Crystal, Theory, Remark, Thermodynamic threshold energy at 0 K [eV]
the gas-phase dissociative ionization e⁻ + Ta(NH2)2 → Ta(NH2)⁺ + NH2 + 2 e⁻, CCSD(T)//ωB97X-D3(BJ), not checked against measurements; a ground state's spin is unsure, 11.37
gas-phase ion-pair formation e⁻ + InH2(SiMe3) → InH(SiMe3)⁺ + H⁻ + e⁻, B2GP-PLYP-D3(BJ)//ωB97X-D3(BJ), not checked against measurements, 7.97
gas-phase dissociative electron attachment e⁻ + AlHMeCl → AlHCl⁻ + CH3, PBE0-D3(BJ)//ωB97X-D3(BJ), not checked against measurements, 1.89
F⁻ production by DEA to gas-phase TaOF with TaO as the neutral fragment, r²SCAN-D4//ωB97X-D3(BJ), not checked against measurements, 2.87
the gas-phase dissociative ionization e⁻ + AlH(NMe2) → Al(NMe2)⁺ + H + 2 e⁻, PBE0-D3(BJ)//ωB97X-D3(BJ), not checked against measurements, 9.50
dissociative electron attachment to gas-phase SiHI yielding SiH⁻ + I, r²SCAN-D4//ωB97X-D3(BJ), not checked against measurements, 1.57
gas-phase dissociative electron attachment e⁻ + HfEt → Hf + C2H5⁻, PBE0-D3(BJ)//ωB97X-D3(BJ), not checked against measurements; an atom's spin-orbit lowering may be too small, 3.09
the gas-phase ion-pair formation e⁻ + Cu(allyl) → Cu⁻ + allyl⁺ + e⁻, B2GP-PLYP-D3(BJ)//ωB97X-D3(BJ), not checked against measurements, 8.75